6R-CaSi<sub>2</sub> (R-3m, No. 166) was studied in TASK (remark: not checked against measurements), where its specific Sharvin conductance, (0001) plane equals 0.0846 ×10¹⁵ S/m², its specific Sharvin conductance, (10-10) plane equals 0.160 ×10¹⁵ S/m², its specific Sharvin conductance, (11-20) plane equals 0.159 ×10¹⁵ S/m², its specific Sharvin conductance, (10-11) plane equals 0.161 ×10¹⁵ S/m² and its orientation-averaged ballistic conductance per unit area equals 0.144 ×10¹⁵ S/m².
Within hybrid DFT (HSE06), γ-NiZrH<sub>3</sub> (r2SCAN cell and atomic positions, with b > c > a) is found to have a specific Sharvin conductance, (111) plane of 0.553 ×10¹⁵ S/m².
La3Pd4 (R-3) (r2SCAN structure) was studied in r2SCAN+SOC, where its specific Sharvin conductance, (0001) plane equals 0.386 ×10¹⁵ S/m², its specific Sharvin conductance, (10-10) plane equals 0.240 ×10¹⁵ S/m², its specific Sharvin conductance, (11-20) plane equals 0.241 ×10¹⁵ S/m² and its specific Sharvin conductance, (10-11) plane equals 0.361 ×10¹⁵ S/m².
Within hybrid DFT (HSE06), Li2AuSn (F-43m) (r2SCAN structure) is found to have a specific Sharvin conductance, (001) plane of 0.627 ×10¹⁵ S/m², a specific Sharvin conductance, (110) plane of 0.622 ×10¹⁵ S/m² and a specific Sharvin conductance, (111) plane of 0.636 ×10¹⁵ S/m².
Within LAK, Al<sub>3</sub>AuLa (I4mm, No. 107) (geometry optimized at the r²SCAN level) is found to have a specific Sharvin conductance, (001) plane of 0.312 ×10¹⁵ S/m², a specific Sharvin conductance, (100) plane of 0.342 ×10¹⁵ S/m², a specific Sharvin conductance, (110) plane of 0.318 ×10¹⁵ S/m², a specific Sharvin conductance, (101) plane of 0.346 ×10¹⁵ S/m² and a specific Sharvin conductance, (111) plane of 0.324 ×10¹⁵ S/m².
Rb (Im-3m) (r2SCAN structure) was studied in DFT (PBEsol), where its specific Sharvin conductance, (001) plane equals 0.285 ×10¹⁵ S/m², its specific Sharvin conductance, (110) plane equals 0.283 ×10¹⁵ S/m² and its specific Sharvin conductance, (111) plane equals 0.286 ×10¹⁵ S/m².
In<sub>4</sub>IrCa (Pmma, No. 51) (structure optimized with r2SCAN, axes chosen so that a > c > b) was studied in LAK, where its specific Sharvin conductance, (001) plane equals 0.206 ×10¹⁵ S/m², its specific Sharvin conductance, (100) plane equals 0.205 ×10¹⁵ S/m², its specific Sharvin conductance, (010) plane equals 0.308 ×10¹⁵ S/m², its specific Sharvin conductance, (110) plane equals 0.294 ×10¹⁵ S/m², its specific Sharvin conductance, (101) plane equals 0.215 ×10¹⁵ S/m² and its specific Sharvin conductance, (011) plane equals 0.294 ×10¹⁵ S/m².
AlB2 (P6/mmm) was studied in DFT (PBEsol) (remark: not checked against measurements), where its specific Sharvin conductance, (0001) plane equals 1.02 ×10¹⁵ S/m², its specific Sharvin conductance, (10-10) plane equals 0.768 ×10¹⁵ S/m², its specific Sharvin conductance, (11-20) plane equals 0.730 ×10¹⁵ S/m², its specific Sharvin conductance, (10-11) plane equals 0.839 ×10¹⁵ S/m² and its orientation-averaged ballistic conductance per unit area equals 0.836 ×10¹⁵ S/m².
Within DFT (PBEsol), Hf<sub>2</sub>Ge (I4/mcm, No. 140) (geometry optimized at the r²SCAN level) is found to have a specific Sharvin conductance, (001) plane of 0.565 ×10¹⁵ S/m², a specific Sharvin conductance, (100) plane of 0.285 ×10¹⁵ S/m², a specific Sharvin conductance, (110) plane of 0.287 ×10¹⁵ S/m², a specific Sharvin conductance, (101) plane of 0.495 ×10¹⁵ S/m² and a specific Sharvin conductance, (111) plane of 0.453 ×10¹⁵ S/m².
Within DFT (r2SCAN), Al<sub>2</sub>BaGe<sub>2</sub> (I4/mmm, No. 139) (geometry optimized at the r²SCAN level) is found to have a specific Sharvin conductance, (001) plane of 0.123 ×10¹⁵ S/m², a specific Sharvin conductance, (100) plane of 0.142 ×10¹⁵ S/m², a specific Sharvin conductance, (110) plane of 0.139 ×10¹⁵ S/m², a specific Sharvin conductance, (101) plane of 0.142 ×10¹⁵ S/m² and a specific Sharvin conductance, (111) plane of 0.140 ×10¹⁵ S/m².
LuCuAs2 (P4/nmm) (r2SCAN structure) was studied in r2SCAN+SOC, where its specific Sharvin conductance, (001) plane equals 0.0835 ×10¹⁵ S/m², its specific Sharvin conductance, (100) plane equals 0.508 ×10¹⁵ S/m², its specific Sharvin conductance, (110) plane equals 0.435 ×10¹⁵ S/m², its specific Sharvin conductance, (101) plane equals 0.473 ×10¹⁵ S/m² and its specific Sharvin conductance, (111) plane equals 0.420 ×10¹⁵ S/m².
BeTa<sub>2</sub> (I4/mcm, No. 140) was studied in RPBE (remark: not checked against measurements), where its specific Sharvin conductance, (001) plane equals 0.726 ×10¹⁵ S/m², its specific Sharvin conductance, (100) plane equals 0.546 ×10¹⁵ S/m², its specific Sharvin conductance, (110) plane equals 0.570 ×10¹⁵ S/m², its specific Sharvin conductance, (101) plane equals 0.688 ×10¹⁵ S/m², its specific Sharvin conductance, (111) plane equals 0.667 ×10¹⁵ S/m² and its orientation-averaged ballistic conductance per unit area equals 0.634 ×10¹⁵ S/m².